Computed values

| formula | space group | functional | spectral bandwidth of optical hyperbolicity [eV] | metric chroma (C*) | L* value | a* (+ red, − green) | b* value | lowest plasma energy ħω_p over all polarisations [eV] |
|---|---|---|---|---|---|---|---|---|
| hexagonal BaNbTe3 | P6_3/mmc | r2SCAN meta-GGA | 0.00 | 12 | 60 | 12 | 0.00 | 2.02 |